DFT results

crystal, symmetry, system, functional, remark, substitutional energy [eV]
Hf2TiSe2Te4, -, "bismuth substituting for tellurium (Bi_{Te}) (next to 3 Hf) in a sheet, 1 in 12", r²SCAN+D3(BJ)-ATM, -, 1.90
thortveitite-type Sc2Ge2O7, #12, "silver substituting for germanium (Ag_{Ge}), 1 in 6", HSE, -, 8.21
Mg4Pd3, #148, "silver substituting for palladium (Ag_{Pd}), 1 in 12", GGA-PBEsol, -, 0.89
YScPd4Sn2, #166, "indium substituting for tin (In_{Sn}), 1 in 8", SCAN+rVV10, doubtful: it includes the strain energy of another functional's geometry, 0.10
HfTiNi2Cu2In2, #115, "thallium substituting for indium (Tl_{In}) (site 1 of 2), 1 in 8", LDA, doubtful: it includes the strain energy of another functional's geometry, 0.86
Cd3Hg2Se2Te3, #8, "bismuth substituting for tellurium (Bi_{Te}) (next to 4 Cd), 1 in 9", r²SCAN, -, 2.05
Ti2Rh6B, #225, "niobium substituting for titanium (Nb_{Ti}), 1 in 8", HSE, -, 0.57
HfTiSe3Te, #156, "antimony substituting for tellurium (Sb_{Te}), 1 in 4", rev-vdW-DF2, doubtful: it includes the strain energy of another functional's geometry, 1.16
4Hb-TaSe2, -, "bismuth substituting for tantalum (Bi_{Ta}) (site 1 of 2), 1 in 16", rVV10, "doubtful: the cells may differ in a second way, such as a distortion that only some of them made, so their differences needn't come from the stated change", 2.93
Sn6AsTe3S2, #12, "titanium substituting for tin (Ti_{Sn}) (site 1 of 2), 1 in 18", HSE, doubtful: it includes the strain energy of another functional's geometry, -2.12
Pd5Cu5B2, #216, "carbon substituting for boron (C_{B}), 1 in 4", GGA-PBEsol, -, 2.14
Ba2LaRhO6, Fm-3m, "N substituting for O, 1 in 18", r²SCAN, -, 4.04